Computed values

compound, space group, system, measured, theory, theoretical band gap E_g [eV]
CaBi2TiO6, R3, -, -, AM05, 3.04
Pd6Cu2B, Fm-3m, keeping the Pd6Ag2B lattice, -, hybrid DFT (HSE06), 0.00
AuAgIn2, P3m1, at 3 GPa, -, DFT (PBEsol), 0.00
BeP2, P21/c, ε_biax = -0.5% in the (010) plane, -, DSH, 1.76
ramsdellite TiO2, -, ε_biax = -1% in the (100) plane, unstrained TiO2 (phase not stated): band gap = 3.15 eV (approximate), GW (G₀W₀@r2SCAN), 4.18
Nb5Mo, Cmmm, at 16 gigapascals, -, DFT (r2SCAN), 0.00
Ti5Al2C3, R-3m, -2% biaxial strain in the (11-20) plane, -, hybrid DFT (HSE06), 0.00
La2MnCo3As4, P-4m2, -, -, PBEsol+DMFT, 0.00